Computed values

When orthorhombic tridymite (SiO2) (C222_1) (-3% strain applied along the [001] axis) is calculated with MACE-MPA-0 (machine-learned potential), the E(ε) − E(0) is 2.880 meV atom⁻¹ and the stress along the uniaxial loading direction (positive for tension) is -1.961 GPa.
We ran MACE-MPA-0 (machine-learned potential) on Na3AuO (Pm-3m) (+1% biaxial strain in the (001) plane) and found that its E(ε) − E(0) is 0.903 meV atom⁻¹ and its mean biaxial stress (tension positive) is 0.702 GPa.
When orthorhombic MgCdSSe (Pmm2) (ε_biax = -0.8% in the (010) plane) is calculated with BEEF-vdW, the E(ε) − E(0) is 0.975 meV atom⁻¹ and the mean biaxial stress (tension positive) is -0.627 GPa.
When monoclinic CdSnO3 (P2_1/m) (-1.5% strain applied along the [010] axis) is calculated with r2SCAN+D3(BJ), the E(ε) − E(0) is 1.942 meV atom⁻¹ and the stress along the uniaxial loading direction (positive for tension) is -2.814 GPa.